DFT results

Within transition-state theory on r2SCAN+rVV10, the reaction O-[C5H13O2Si]* + MoOCl4 → O-MoCl4(O[C5H13O2Si])* at a full inhibitor layer of trimethoxy(propyl)silane (bound by Si(nPr)(OMe)3 + H* → SiC5H13O2* + CH4O; 2.8 per nm²), less one molecule per cell, on a-SiO₂ (4.1 OH/nm²) (1.45 nm² cell, gas at 10 Pa) (remark: not checked against measurements; an unconfirmed saddle; one patch of a glass that a learned potential made; the product can fall back, so it assumes a further step that takes 1 s; the slab has a lower form; with estimated vibrations) is found to have a log10 of the site-normalized net reaction rate in s⁻¹ at 250 °C, with competing channels neglected of -15.8, a log10 of the site-normalized net reaction rate in s⁻¹ at 400 °C, with competing channels neglected of -14.0 and a log10 of the site-normalized net reaction rate in s⁻¹ at 550 °C, with competing channels neglected of -14.0.

Within transition-state theory on HSE06-D3(BJ)//r2SCAN+rVV10, the reaction N-H* + HfCp2Me2 → N-Hf(C5H5)2Me* + CH4 (HfCp2Me2 = bis(cyclopentadienyl)dimethylhafnium) at a full inhibitor layer of acetic acid (bound by AcOH + NH2* → C2H3O2* + NH3; 4.3 per nm²) on a-Si₃N₄ with 4.3 NH₂/nm² and 4.3 NH/nm² (1.16 nm² cell, gas at 10 Pa) (remark: not checked against measurements; from a constrained structure, not a true saddle; its edge-sharing tetrahedra may be unusually reactive; one patch of a glass that a learned potential made; the slab has a lower form; with estimated vibrations) is found to have a log10 of the site-normalized net reaction rate in s⁻¹ at 150 °C, with competing channels neglected of -16.4, a log10 of the site-normalized net reaction rate in s⁻¹ at 250 °C, with competing channels neglected of -13.8 and a log10 of the site-normalized net reaction rate in s⁻¹ at 350 °C, with competing channels neglected of -12.1.

Within transition-state theory on optB88-vdW//r2SCAN+rVV10, the reaction [I]* + Hf(NMe2)4 → NMe2* + [I]Hf(NMe2)3* (Hf(NMe2)4 = tetrakis(dimethylamido)hafnium) at a full inhibitor layer of iodoethane (bound by EtI → C2H4* + I* + ½ H2; 2.5 per nm²), less one molecule per cell, on bare Ru(0001) surface (1.57 nm² cell, gas at 10 Pa) (remark: not checked against measurements; the product can fall back, so it assumes a further step that takes 1 s; with estimated vibrations) is found to have a log10 of the site-normalized net reaction rate in s⁻¹ at 150 °C, with competing channels neglected of -12.6, a log10 of the site-normalized net reaction rate in s⁻¹ at 250 °C, with competing channels neglected of -14.0 and a log10 of the site-normalized net reaction rate in s⁻¹ at 350 °C, with competing channels neglected of -15.0.

The reaction O-H* + HfCp(NMe2)3 → O-Hf(C5H5)(NMe2)2* + HNMe2 (HfCp(NMe2)3 = (cyclopentadienyl)tris(dimethylamido)hafnium) at a full inhibitor layer of isopropanol (bound by iPrOH + OH* → C3H7O* + H2O; 5.0 per nm²), less one molecule per cell, on amorphous HfO2 with 6.7 OH per nm² (1.19 nm² cell, gas at 10 Pa) was studied in transition-state theory on HSE06-D3(BJ)//r2SCAN+rVV10 (remark: not checked against measurements; from a constrained structure, not a true saddle; one patch of a glass that a learned potential made; the final products' energy is unknown; with estimated vibrations), where its log10 of the site-normalized net reaction rate in s⁻¹ at 150 °C, with competing channels neglected equals -51.5, its log10 of the site-normalized net reaction rate in s⁻¹ at 250 °C, with competing channels neglected equals -43.0 and its log10 of the site-normalized net reaction rate in s⁻¹ at 350 °C, with competing channels neglected equals -37.3.

Within transition-state theory on HSE06-D3(BJ)//r2SCAN+rVV10, the reaction O-H* + SiMe3(NMe2) → O-SiMe3* + HNMe2 (SiMe3(NMe2) = (dimethylamino)trimethylsilane) on a-Al₂O₃ (7.2 OH/nm²) (1.11 nm² cell, gas at 10 Pa) (remark: r2SCAN+rVV10 missed its lab check on sticking probabilities; a higher saddle may lie on the way; one patch of a glass that a learned potential made; the saddle may be that of another motion; the slab has a lower form) is found to have a log10 of the site-normalized net reaction rate in s⁻¹ at 150 °C, with competing channels neglected of -0.2, a log10 of the site-normalized net reaction rate in s⁻¹ at 250 °C, with competing channels neglected of -0.7, a log10 of the site-normalized net reaction rate in s⁻¹ at 350 °C, with competing channels neglected of -1.1 and a log10 of the site-normalized net reaction rate in s⁻¹ at 450 °C, with competing channels neglected of -1.3.

Within transition-state theory on rev-vdW-DF2//r2SCAN+rVV10, the reaction SiMe2(NMe2)2 → C6H17N2Si* + H* (by C-H scission; SiMe2(NMe2)2 = bis(dimethylamino)dimethylsilane) on bare W(110) (1.13 nm² cell, gas at 10 Pa) (remark: this method missed its lab check on sticking probabilities; assumes that the H is carried off; with estimated vibrations) is found to have a log10 of the site-normalized net reaction rate in s⁻¹ at 150 °C, with competing channels neglected of 4.3, a log10 of the site-normalized net reaction rate in s⁻¹ at 250 °C, with competing channels neglected of 4.3, a log10 of the site-normalized net reaction rate in s⁻¹ at 350 °C, with competing channels neglected of 4.2 and a log10 of the site-normalized net reaction rate in s⁻¹ at 450 °C, with competing channels neglected of 4.2.